Computed values

Compound; Case; Functional; Remark; out-of-plane polar off-centering of cations relative to anions in cation plane 13 [Å]; out-of-plane polar off-centering of cations relative to anions in cation plane 14 [Å]; out-of-plane polar off-centering of cations relative to anions in cation plane 15 [Å]; out-of-plane polar off-centering of cations relative to anions in cation plane 16 [Å]; out-of-plane polar off-centering of cations relative to anions in cation plane 17 [Å]
short-circuited asymmetric capacitor of tetragonal BaTiO3 (001) (P4mm) on SrRuO3(001) with SrO termination, topped by Ir(001); TiO2-ended film 17 cation planes thick, cubic perovskite SrRuO3 and fcc Ir in-plane matched to the film, abrupt single-domain, polarization pointing down, plane numbering increasing along P; r2SCAN+rVV10; not checked against measurements; 0.13; 0.11; 0.13; 0.12; 0.09
MFM capacitor of tetragonal (P4mm) KNbO3 (001) with its VN(001) top and bottom electrodes shorted; 17 cation planes thick, ending in KO, rock-salt VN strained to fit the film, started as one domain, polarity named as it started, planes counted from the interface that the polarization points away from; r2SCAN+rVV10; "not checked against measurements; the film split into two opposed domains, so its polarization and field are only means"; -0.10; -0.18; -0.16; -0.25; -0.50